First-principles data

formula, symmetry, case, functional, semilocal electron affinity χ = E_vac − EC [eV], semilocal ionization energy [eV]
BiCd4O(BO3)3, Cm, (20-1) surface, r2SCAN, 3.10, 5.83